BPt [P-3m1, trigonal], (10-10) surface, 13.3 Å thin film by DFT-PBEsol → near-Fermi-level density of states (DOS, window half-width ≈ 0.2 eV) 0.210 states/eV per atom
Mn3Rh [Pm-3m, cubic] by WC → near-Fermi-level density of states (DOS, window half-width ≈ 0.2 eV) 1.448 states/eV per atom, average Fermi velocity 3.134 10⁵ m/s
CuFe4Rh5 [P4/mmm, tetragonal], (101) surface, 5.8 Å thin film by DFT (r2SCAN) → near-Fermi-level density of states (DOS, window half-width ≈ 0.2 eV) 0.516 states/eV per atom, spin polarization near the Fermi level -45.96 %, largest local magnetic moment (spin contribution) 3.517 μ_B
AuNiSb [F-43m, cubic], (110) surface, 4.2 Å thin film by DFT (r2SCAN) → near-Fermi-level density of states (DOS, window half-width ≈ 0.2 eV) 0.832 states/eV per atom
NiPd5 [P4/mmm, tetragonal], (110) surface, 3.8 Å thin film by hybrid DFT (HSE06) (remark: doubtful) → near-Fermi-level density of states (DOS, window half-width ≈ 0.2 eV) 0.359 states/eV per atom, spin polarization near the Fermi level -51.33 %
TiZn [P4/mmm], (101) surface, 18.0 Å film by hybrid DFT (HSE06) → near-Fermi-level density of states (DOS, window half-width ≈ 0.2 eV) 0.757 states/eV per atom
GaRh3 [Pm-3m, cubic] by DFT (r2SCAN) → near-Fermi-level density of states (DOS, window half-width ≈ 0.2 eV) 1.033 states/eV per atom, average Fermi velocity 3.132 10⁵ m/s
Ta3Mo2Fe [P4/mmm], (101) surface, 9.0 Å film by hybrid DFT (HSE06) → near-Fermi-level density of states (DOS, window half-width ≈ 0.2 eV) 0.520 states/eV per atom, spin polarization near the Fermi level -6.78 %, largest local magnetic moment (spin contribution) 2.783 μ_B
Co7Ir [R-3m, rhombohedral], (11-20) surface, 3.8 Å thin film by DFT-PBEsol → near-Fermi-level density of states (DOS, window half-width ≈ 0.2 eV) 1.576 states/eV per atom, spin polarization near the Fermi level -61.32 %, largest local magnetic moment (spin contribution) 1.932 μ_B
BiO2Zr2 [I4/mmm, tetragonal] by rMS-RPBEl → near-Fermi-level density of states (DOS, window half-width ≈ 0.2 eV) 0.295 states/eV per atom
Ta5Mo [Cmmm] by HISS → near-Fermi-level density of states (DOS, window half-width ≈ 0.2 eV) 0.819 states/eV per atom
ordered Hf0.5Ti0.5Si2 [Pmma, orthorhombic], (100) surface, 9.0 Å thin film by r²SCAN+SOC → near-Fermi-level density of states (DOS, window half-width ≈ 0.2 eV) 0.343 states/eV per atom
TiSiSb [P4/nmm], (100) surface, 9.0 Å film by vdW-DF-cx (remark: doubtful: the k-mesh, or the interpolation on it, may be too coarse) → near-Fermi-level density of states (DOS, window half-width ≈ 0.2 eV) 0.727 states/eV per atom
Au2Ta3 [I4/mmm, tetragonal] by WC → near-Fermi-level density of states (DOS, window half-width ≈ 0.2 eV) 0.605 states/eV per atom
AgY4 [I4/mmm, tetragonal] by OFR2 → near-Fermi-level density of states (DOS, window half-width ≈ 0.2 eV) 1.533 states/eV per atom
As2GaPd7 [I4/mmm, tetragonal], (100) surface, 5.9 Å thin film by DFT (r2SCAN) → near-Fermi-level density of states (DOS, window half-width ≈ 0.2 eV) 0.392 states/eV per atom
HfTiN2 [Pmmn], (010) surface, 8.7 Å film by DFT (r2SCAN) → near-Fermi-level density of states (DOS, window half-width ≈ 0.2 eV) 0.410 states/eV per atom
AuMgY2 [P4/mmm, tetragonal], (110) surface, 5.2 Å thin film by HISS+SOC → near-Fermi-level density of states (DOS, window half-width ≈ 0.2 eV) 0.946 states/eV per atom
Ir3MgY3Zn2 [Amm2, orthorhombic], (010) surface, 12.2 Å thin film by hybrid DFT (HSE06) → near-Fermi-level density of states (DOS, window half-width ≈ 0.2 eV) 0.322 states/eV per atom
Bi4SeY5 [I4/m, tetragonal] by mTASK → near-Fermi-level density of states (DOS, window half-width ≈ 0.2 eV) 0.197 states/eV per atom
Heusler AlCo2Zr, (110) surface, 6.4 Å thin film by hybrid DFT (HSE06) (remark: doubtful) → near-Fermi-level density of states (DOS, window half-width ≈ 0.2 eV) 0.312 states/eV per atom
Ag3Al2Cu, slab cut parallel to the (110) plane, ~9 Å thick, indexed on the ordered crystal's axes, outermost Ag replaced by Ir by DFT (r2SCAN) (remark: doubtful) → near-Fermi-level density of states (DOS, window half-width ≈ 0.2 eV) 0.462 states/eV per atom
ordered W0.75Mo0.25 [P4/nmm, tetragonal], (100) surface, 6.3 Å thin film by DFT (r2SCAN) → near-Fermi-level density of states (DOS, window half-width ≈ 0.2 eV) 1.113 states/eV per atom
B4Zr3 [Immm, orthorhombic], (100) surface, 8.0 Å thin film by DFT-PBEsol → near-Fermi-level density of states (DOS, window half-width ≈ 0.2 eV) 0.487 states/eV per atom
SSc2Si, slab cut parallel to the (11-20) plane, slab thickness ca. 7 Å, Miller indices {110} referred to the underlying cubic lattice by DFT (r2SCAN) → near-Fermi-level density of states (DOS, window half-width ≈ 0.2 eV) 0.388 states/eV per atom
Au5Co, slab cut parallel to the (101) plane, slab thickness ca. 11 Å, Miller indices {331} referred to the underlying cubic lattice by HSE12 → near-Fermi-level density of states (DOS, window half-width ≈ 0.2 eV) 0.248 states/eV per atom, spin polarization near the Fermi level -3.07 %, largest local magnetic moment (spin contribution) 2.476 μ_B
HfNi8 [I4/mmm, tetragonal] by DFT-PBEsol → near-Fermi-level density of states (DOS, window half-width ≈ 0.2 eV) 1.316 states/eV per atom, spin polarization near the Fermi level -46.56 %, Voigt–Reuss–Hill shear modulus 88.22 GPa, VRH Young's modulus 232.7 GPa, elastic stiffness constant C11 354.3 GPa, elastic stiffness constant C12 109.8 GPa
GaMgPd2Sr [I-4m2, tetragonal], (100) surface, 6.3 Å thin film by r²SCAN+SOC → near-Fermi-level density of states (DOS, window half-width ≈ 0.2 eV) 0.484 states/eV per atom
HfTe [P-6m2, hexagonal], (11-20) surface, 9.2 Å thin film by r²SCAN+SOC → near-Fermi-level density of states (DOS, window half-width ≈ 0.2 eV) 0.494 states/eV per atom
CuIrRu [P4/nmm, tetragonal], (101) surface, 10.4 Å thin film by SG4 → near-Fermi-level density of states (DOS, window half-width ≈ 0.2 eV) 1.007 states/eV per atom
HfNb2O8Ti [Imm2, orthorhombic], (100) surface, 10.1 Å thin film by hybrid DFT (HSE06) → near-Fermi-level density of states (DOS, window half-width ≈ 0.2 eV) 0.263 states/eV per atom
Ni3V [Pmmn, orthorhombic], (001) surface, 8.7 Å thin film by HSE12 → near-Fermi-level density of states (DOS, window half-width ≈ 0.2 eV) 0.444 states/eV per atom